When a free-standing (111) film of 5 cation layers cut from polar orthorhombic (Pca21) HfO2 (polar axis c, with 4 H2O taken up on each face per 45 Å² cell) is calculated with r2SCAN+rVV10 (remark: this method missed its lab check; includes the effect of the field from its faces' net charge), the ΔE per adsorbed H2O with respect to the clean film (negative when adsorption is favored) is -1.338 eV.